First-principles data

| compound | symmetry | theory | computed band gap E$_g$ [eV] |
|---|---|---|---|
| C2H5Cl3O | Pca21 | hybrid DFT (HSE06) | 6.22 |
| Sn5Te4Se | I4/mmm | hybrid DFT (HSE06) | 0.00 |
| Hf2NbAl | P4/mmm | DFT (r2SCAN) | 0.00 |
| KCoMn2Br8 | P2/m | hybrid DFT (HSE06) | 0.00 |